Calculated properties

Calculations on Ag16CuHg8Sn7Se8S24 [No. 8] with r2SCAN+rVV10 yield a largest atomic moment of 0.30 μB, a magnetisation of 0.00 T, a size of the spin polarisation at Fermi level of 0.00 % and a lead of parallel spins over the best other order of -7 meV per magnetic atom.
With DD-RSH-CAM, as a correction to r2SCAN+rVV10, we obtain for CaAg2Se2(10-11) surface [No. 164] an ionisation energy by DD-RSH-CAM of 5.50 eV and an electron affinity by DD-RSH-CAM of 3.64 eV.
With r2SCAN+rVV10, we obtain for Cu8Ga [I4/mmm] a shear modulus of 54 GPa and a Young's modulus of 147 GPa.
Calculations on Gd4Mo4O11 [No. 55] with r2SCAN+U yield a net moment of 0.00 μB per atom.